{"compound": "metal-insulator-metal stack (amorphous HfO2, TaN(001) electrodes, O excess of 4.8 atoms/nm²)", "system": "Ta atom (bonded to 3 O at 2.04 to 2.09 Å and 5 N at 2.09 to 2.52 Å; 0.5 Å outside the electrode's outer plane) in a stack", "method": "LAK ΔSCF on r2SCAN geometries", "remark": "atoms' shifts narrowly missed their lab check; one small model of the interface; the stack has a lower, rebuilt form", "shift in Ta 4f core-electron binding energy (CEBE) on going from TaF5 gas (vacuum-level zero) to the solid (Fermi-level zero) [eV]": -10.58, "Ta 4f chemical shift from the mean binding energy in the electrode interior [eV]": 1.20}
{"compound": "metal-insulator-metal stack (amorphous SiO2, TaN(001) electrodes, O excess of 4.0 atoms/nm²)", "system": "Ta atom (bonded to 5 N at 2.08 to 2.24 Å; in the electrode's outer plane) in a stack", "method": "r2SCAN ΔSCF", "remark": "atoms' shifts narrowly missed their lab check; one small model of the interface", "shift in Ta 4f core-electron binding energy (CEBE) on going from TaF5 gas (vacuum-level zero) to the solid (Fermi-level zero) [eV]": -11.69, "Ta 4f chemical shift from the mean binding energy in the electrode interior [eV]": 0.13}